First-principles data

Q: What does DFT (r2SCAN) give for Ta4 Tc1 (space group I4/m)?
A: The mean atomic volume is 17.2 Å^3/atom.

Q: What does DFT (r2SCAN) give for SmBi3O6 (space group R3)?
A: The mean atomic volume is 16.2 Å^3/atom.

Task: estimate the DFT (r2SCAN) result for Ge6 Hf5 Sc5 (space group Amm2).
Answer: bulk modulus B0 117 GPa

Task: estimate the DFT (r2SCAN) result for ordered TiGe0.5Si0.5 (space group P2_1/m).
Answer: formation enthalpy -0.71 eV/atom

Q: What does r2SCAN+rVV10 give for Ti3Se3S (space group Cm)?
A: The bulk modulus B0 is 74 GPa.

Task: estimate the r2SCAN+rVV10 result for BaHfSe3 (space group P-1).
Answer: mean atomic volume 28.3 Å^3/atom

Q: What does DFT (r2SCAN) give for K3 Nb1 O8 (space group I-42m)?
A: The magnetic moment per atom is 0.00 μB per atom.

Q: What does DFT (r2SCAN) give for neutral Va_Te in Ge3 In2 Mg1 Te2 (space group C2)?
A: The vacancy-induced change in total magnetic moment is 0.00 μ_B.

Task: estimate the r2SCAN+rVV10 result for orthorhombic PdS2.
Answer: energy to create one sulfur vacancy on a crystal facet 2.17 eV

Q: What does DFT (r2SCAN) give for In2 O5 Sn1 (space group Cmcm)?
A: The ionisation energy of a hydrogen-like donor is 36.4 meV, the donor Bohr radius is 19.3 angstrom and the effective static dielectric constant seen by a point charge is 10.2.

Task: estimate the DFT (r2SCAN) result for Ir1 Zn1 Zr1 (space group Cmcm).
Answer: rigidity modulus 73 GPa and Young's modulus of elasticity 191 GPa

Task: estimate the DFT (r2SCAN) result for α-Na2UO4.
Answer: magnetic moment per atom 0.00 μB per atom

Task: estimate the r2SCAN+U result for a (101)-oriented K2 Mn1 O7 V2 surface (space group P-42_1m).
Answer: surface energy σ 0.44 J/m^2

Q: What does HSEsol give for F48 In8 P7 Tc1 (space group P-1)?
A: The calculated energy gap is 1.17 eV.

Q: What does r2SCAN+rVV10 give for Cd8 Hg7 S8 Tc1 Te8 (space group P1)?
A: The mean atomic volume is 29.6 Å^3/atom.

Q: What does DFT (r2SCAN) give for the (10-13) surface of Zr3CN2 (space group P-3m1)?
A: The surface energy σ is 1.95 J/m^2.

Task: estimate the r2SCAN+rVV10 result for P_i in Ag1 Cu2 Sb1 Te4 (space group I-42m) (remark: with the framework broken).
Answer: interstitial phosphorus binding energy -1.42 eV

Task: estimate the r2SCAN+D4 result for Ta2Te (space group P4/nmm).
Answer: exfoliation energy 25.2 meV/Å^2 and non-dispersion part of the exfoliation energy 10.0 meV/Å^2

Q: What does DFT (r2SCAN) give for the (130) surface of ScPt2Si (space group Cmcm)?
A: The surface energy σ is 1.59 J/m^2.

Q: What does DFT (r2SCAN) give for Ca3PdCu (space group P21/m)?
A: The formation enthalpy is -0.35 eV/atom.

Task: estimate the r2SCAN+U result for Mn7 Na32 O32 Ti1 (space group P1).
Answer: rigidity modulus 29 GPa and Young's modulus of elasticity 74 GPa

Task: estimate the r2SCAN+rVV10 result for CuSb (space group Pmma).
Answer: density 7.55 g/cm³, E_hull (compound itself excluded from the hull) 76 meV per atom, E_coh per atom 3.37 eV/atom and electronic density of states at the Fermi level N(EF) 0.28 per eV per atom

Q: What does r2SCANh give for Ag2Ga2TeS3 (space group C2)?
A: The mean atomic volume is 23.5 Å^3/atom.

Q: What does DFT (r2SCAN) give for Al4 C1 N3 Ti8 (space group P-3m1)?
A: The mean atomic volume is 13.2 Å^3/atom.

Q: What does r2SCAN+rVV10 give for Br6 Li3 Sc1 (space group C2)?
A: The mean atomic volume is 24.2 Å^3/atom.

Task: estimate the DFT (r2SCAN) result for n = 3 Ruddlesden–Popper Sr4Ti3O10.
Answer: mean atomic volume 12.6 Å^3/atom

Q: What does DFT (r2SCAN) give for AlCrO3 (space group P21/m)?
A: The magnetic moment per atom is 0.00 μB per atom.

Task: estimate the hybrid DFT (HSE06) result for α-K2CO3.
Answer: calculated direct band gap 5.23 eV

Task: estimate the hybrid DFT (HSE06) result for orthorhombic ErVO3.
Answer: density 8.04 g/cm³ and E_hull (compound itself excluded from the hull) -21 meV per atom

Task: estimate the HSE06+D3 result for Zn3BeO4 (space group I-42m).
Answer: mean atomic volume 10.1 Å^3/atom

Task: estimate the hybrid DFT (HSE06) result for Na5 O4 Y1 (space group Pbca).
Answer: calculated direct band gap 3.89 eV

Task: estimate the RPA, on RPBE's structures result for the (130) surface of V3SiC (space group Cmcm) (sites: 1).
Answer: ΔE_H* (RPA) -0.81 eV